DFT results

| compound | space group | case | functional | remark | result |
|---|---|---|---|---|---|
| InSiS3 | P-31m | +1% uniaxial strain along [1-100] | DD-r²SCANH | - | calculated smallest direct gap 3.266 eV |
| W2Se3Te | P-6m2 | - | SCAN+rVV10 | - | mean electron mass 0.43 m_e |
| MgSnSb2 | I-42d | - | DFT (PBEsol) | without LO-TO splitting | top optical phonon 252 cm-1 |
| Sc6As4TeS | C2/m | -2% uniaxial strain along [001] | HSEsol | - | calculated band gap 0.00 eV |
| tetragonal GaIn₅Co₈Cu₂ | I4/mmm | - | DFT (r2SCAN) | - | density 9.249 g/cm³; mean distance to the nearest neighbour 2.566 Å; lattice constant a 4.346 Å; lattice constant c 23.62 Å; mean distance from the Cu site to its 8 nearest neighbours 2.486 Å |
| Li3ZnSc8Ni4 | I4/mmm | - | DFT (r2SCAN) | - | volume 18.0 Å³/atom |
| orthorhombic Pt₆MnCd₅ | Immm | - | SevenNet-0 (machine-learned potential) | - | bulk modulus 150 GPa |
| Ti2TaSn | P42/mmc | +1% biaxial strain in the (001) plane | HLE17 | - | density of states within about 0.2 eV of the Fermi level 1.828 states/eV per atom |
| trigonal BaB₂O₃F₂ | P31m | - | DFT (LDA) | doubtful | hole mass (harmonic mean over directions) 1.868 m_e |
| tetragonal GaAu₂Sc₃ | P4/mmm | - | SevenNet-l3i5 (machine-learned potential) | - | bulk modulus 98 GPa |
| trigonal NiFe₂ | P3̄m1 | - | EAM (force field) | - | volume 11.0 Å³/atom |
| CaCo2P2 | I4/mmm | - | DFT (PBEsol) | - | energy of formation -0.95 eV/atom |
| Cd3Be2Se4Te | R3m | - | PET-OMAD-S+D3(BJ) (machine-learned potential) | - | elastic constant C44 16.73 GPa; Poisson's ratio (Hill average) 0.353; longitudinal speed of sound in a polycrystal 3.820 km/s; transverse speed of sound in a polycrystal 1.823 km/s; elastic Debye temperature 212.7 K |
| rhombohedral Al₄Ni₂RhIr | R3̄m | - | DFT (LDA) | - | volume 12.3 Å³/atom |
| cubic RhPtMnHf | F4̄3m | - | DFT (r2SCAN) | - | net moment 1.25 μB/atom |
| Ni3Au4 | I4/mmm | - | EAM (force field) | - | shear modulus (Hill average) 31.61 GPa; Young's modulus (Hill average) 88.49 GPa; elastic constant C11 190.3 GPa; elastic constant C12 117.6 GPa; elastic constant C13 141.3 GPa; elastic constant C33 149.6 GPa |